Calculated properties

1. α-cristobalite SiO2(101) surface with 4.9 single silanol groups/nm², reaction Ga-O-H* + InMe3 → Ga-O-InMe2* + CH4 (next cycle's ligand exchange; following O-H* + GaMe3 → O-GaMe2* + CH4 and then O-GaMe2* + H2O → O-GaMe(OH)* + CH4 and then O-GaMe(OH)* + H2O → O-Ga(OH)2* + CH4; the grafted Ga is bonded to one O and one OH of the surface), cell area 1.63 nm²: RPBE//r²SCAN+rVV10 (remark: r2SCAN+rVV10 missed its lab check on barriers; the reference surface relaxed to a lower form; the starting fragment isn't quite the equation's) activation energy E_a measured from the adsorbed state 0.49 eV, E_TS relative to the separated reactants 0.32 eV, backward activation energy from the adsorbed product complex 1.04 eV
2. antipolar orthorhombic Hf0.5Zr0.5O2 (Pbca) with 12.5% of the cations replaced by Ta and 6.25% of the anions by N, fully relaxed Hf14Zr14Ta4O60N4 supercell, one special quasi-random structure: r2SCAN meta-GGA (remark: not checked against measurements) ΔE vs. Pca2_1 -5.6 meV per formula unit
3. ZnF2(110), ligand transfer F* + AlCl(CH3)2 → Cl* + AlF(CH3)2, which hands Cl to a top Zn atom (originally bonded to 5 F; already with 1 Cl in place of as many F), 1.65 nm² supercell: ωB97M-V//r²SCAN+rVV10 (remark: not checked against measurements; other bonds change too; the product has a lower form) ΔE_r from isolated reactants to desorbed products 0.42 eV, E_des of the gaseous product 2.19 eV
4. Pt in place of one Ti atom in the top plane of the Si/Ti-terminated C54-TiSi2(131) surface, axes a < b < c: r²SCAN+rVV10 on rescaled rev-vdW-DF2 geometries (remark: the same calculation in rev-vdW-DF2 missed its lab check on pure metals) Pt-for-Ti substitution energy vs. solid platinum and titanium -0.77 eV, energy change on moving the impurity to this site from an equivalent site 4.6 Å below the surface -1.73 eV
5. formation of the [Sc(C6H5O7)(OH)(H2O)3]⁻ anion by H⁺ release from aqueous [Sc(C6H5O7)(H2O)4], ligand, in any protonation state: citrate: PBE0-D3(BJ)/SMD//B3LYP-D4 with 12 explicit outer waters (remark: the same calculation in ωB97M-V/SMD missed its lab check; the method's mean absolute error on like measurements is 2.2 log units) −log₁₀ K_a (T = 25 °C) 8.0
6. amorphous In-Ga-Zn-O (In:Ga:Zn = 2:3:1), Ga atom (bonded to 4 O; 2.26 Å from the defect) at interstitial H (charge -1; as H on metal; nearest metals Ga at 1.6 Å, Ga at 2.3 Å, Ga at 2.5 Å, Ga at 2.7 Å and Ga at 3.0 Å): HSE06 on r²SCAN geometries (remark: such values missed their lab check; a learned potential made the glass; usually not the lowest form at this charge; the sign means little, as η is near 1) ⁷¹Ga quadrupole coupling constant (C_Q) -10.3 MHz
7. rhombohedral YOF (R-3m), interstitial Ni: HSE06 hybrid DFT (remark: a lower state may be missing; this method missed its lab check) lowest stable charge state -2 e
8. amorphous In-Ga-Zn oxide (In:Ga:Zn = 10:1:1), In atom (bonded to 6 O at 2.14 to 2.31 Å) (the lower in coupling of 2 such), defect-free, quenched sample 7: LAK on r²SCAN geometries (remark: such values missed their lab check, which had only other elements; a learned potential made the glass) ¹¹⁵In quadrupolar coupling constant C_Q 167 MHz
9. YAG (Y3Al5O12) (Ia-3d), Cd on Y's site: HSE06 hybrid DFT (remark: a further charge may be stable; not checked against measurements) lowest stable charge state -1 e
10. 2H-aluminum nitride, Ga_Al–Ti_Al, charge 0, spin 1/2, about C1 symmetry, nucleus: N with 2 Al at 1.87 Å, 1 Ga at 1.93 Å and 1 Ti at 2.05 Å, 2.05 Å from the atom with the most spin: r²SCAN on HSE06 geometries C_Q(¹⁴N) 1.02 MHz, site spin magnetisation (Voronoi-cell integration) 0.025 electrons
11. beta-silicon carbide, Ga_Si center, total spin moment of 1 μB in the 0 charge state and 0 μB in the -1 charge state: DD-r²SCAN (0/-) thermodynamic transition level above the valence band edge 0.43 eV, (0/-) thermodynamic transition level below the conduction band edge 2.17 eV [measured: SiC (3C, F-43m): defect level above the valence band 343 meV (for Ga, acceptor, photoluminescence)]
12. tantalum disilicide (No. 180), freestanding 1.13-nm-thick (10-11)-oriented thin film, 29 atomic planes, both surfaces truncated at the Si plane 0.67 Å above the next Si plane, current in the [1-210] direction at 300 K, site-projected within atomic spheres: r2SCAN meta-GGA ballistic conductance projected onto layer 13 from the top (Si), normalised to the total 0.8 %, ballistic conductance projected onto layer 14 from the top (Ta), normalised to the total 8.1 %, ballistic conductance projected onto layer 15 from the top (Ta), normalised to the total 7.0 %, ballistic conductance projected onto layer 16 from the top (Ta), normalised to the total 7.8 %, ballistic conductance projected onto layer 17 from the top (Si), normalised to the total 1.0 %, ballistic conductance projected onto layer 18 from the top (Si), normalised to the total 0.8 %
13. gaseous Mo(PMe3), name: (trimethylphosphine)molybdenum: G0W0@ωB97X-D3(BJ)//ωB97X-D3(BJ) (remark: not checked against measurements; a ground state's spin is unsure) binding energy of occupied level 13 counted down from the HOMO, degenerate levels counted once 23.0 eV, binding energy of occupied level 14 counted down from the HOMO, degenerate levels counted once 24.8 eV
14. reaction NH* → H* + N* on Al/Cu-terminated θ-CuAl2(101): r²SCAN+rVV10//rev-vdW-DF2 (remark: not checked against measurements; the surface itself rearranges) Δ_rE for separately adsorbed species -0.05 eV
15. zinc-blende GeSi (F-43m), interstitial F, ordered model, charge +1: r2SCAN meta-GGA (remark: its structure depends on the supercell's size) nearest-neighbor F–Si distance 1.69 angstrom, nearest-neighbor F–Ge distance 1.98 angstrom, distance between F and its 2nd closest neighboring Ge atom 3.01 angstrom, distance between F and its 2nd closest neighboring Si atom 3.11 angstrom, interatomic distance r(F–Ge) to the 3rd closest Ge atom 3.16 angstrom, interatomic distance r(F–Si) to the 3rd closest Si atom 3.19 angstrom
16. PtCp adsorbed on Pt(111): optB88-vdW//rev-vdW-DF2 (remark: the same calculation in rev-vdW-DF2 missed its lab check) formation energy relative to Pt(s), CH4(g) and H2(g) 5.03 eV
17. Cl migration in bulk Cu: RPBE+D4 (remark: the same calculation in r2SCAN missed its lab check) Q (formation + migration) 2.05 eV
18. Cl adatom on bare NiAl(110): r²SCAN+rVV10 minimum adatom–Al distance in the ground-state adsorption geometry 2.31 angstrom, elevation above the unadsorbed surface's outermost atom at the energetically lowest site 1.72 angstrom, net Bader charge at the lowest-energy adsorption site -0.73 e, adatom local spin magnetic moment, magnitude, by Hirshfeld analysis at the energetically most favorable site 0.00 Bohr magnetons
19. α-AlF3 (11-20) surface, reaction Al* + 3 F* + 3 SiBr4(g) → Al vacancy + AlBr3(g) + 3 SiFBr3(g) at a top Al atom (originally bonded to 5 F), 1.39 nm² supercell: rev-vdW-DF2//r²SCAN+rVV10 (remark: r2SCAN+rVV10 missed its lab check on which materials etch) energy of the overall reaction per atom removed 2.81 eV
20. reaction AlH(Me-amd)* → Al(Me-amd)* + H* on Al/Ru-terminated RuAl(110), Me-amd: N,N'-dimethylacetamidinate: optB88-vdW//rev-vdW-DF2 (remark: the same calculation in rev-vdW-DF2 missed its lab check; the top lies below the separated reactants or products) transition-state energy relative to the adsorbed reactant 0.11 eV
21. bond scission in SiH2Cl2* yielding SiH2Cl* + Cl* on Si-terminated NbSi2(10-12) after adsorption of an additional 13.7 Si atoms nm⁻², supercell area of 1.53 nm²: harmonic transition-state theory on rev-vdW-DF2 (remark: this method missed its lab check on clean surfaces' barriers; the surface itself rearranges; the layer has a lower arrangement that the search missed) log10 of the reverse reaction rate per site in s⁻¹ at unit coverages and 300 °C -1.3
22. N2H4 adsorbed on Rh(211) precovered with 1.7 (MeCp) per nm², 1.78 nm² cell: rev-vdW-DF2 (remark: the layer has a lower arrangement that the search missed) shortest interfacial N–Rh bond, adsorbate N to surface Rh 2.15 angstrom, maximum N-H bond length within the adsorbate 1.04 angstrom, N-N bond length of the adsorbed species 1.46 angstrom
23. the reaction Al(CH3)3* → Al(CH3)2* + CH3* on Al-terminated Al3Ta(110) precovered with 7.2 Br per nm², 1.4 nm² cell: r²SCAN+rVV10//rev-vdW-DF2 (remark: the same calculation in rev-vdW-DF2 missed its lab check on clean surfaces' barriers; the layer has a lower arrangement that the search missed; the surface itself rearranges; counts from the reactant's rearranged layer; may include a further rebuilding of the surface; it binds differently on the clean surface; the clean surface's value is doubtful) E_TS(covered) − E_TS(clean), both relative to the gas phase 0.89 eV
24. Co (Fm-3m), Mn-F pair (Mn on Co's site and F off-centre on a vacant Co site), 108-site supercell, 4.25 Å apart, on lattice sites 3.51 Å apart, sharing no host neighbours, F beside 4 Co: r2SCAN meta-GGA relaxation volume change ΔV_rel on pairing 0.3 Å³, largest displacement among the host lattice atoms 0.07 angstrom, q_Bader(Mn) 0.47 e, nearest Mn–Co separation 2.52 angstrom, displacement of Mn from the ideal lattice site 0.00 angstrom, q_Bader(F) -0.75 e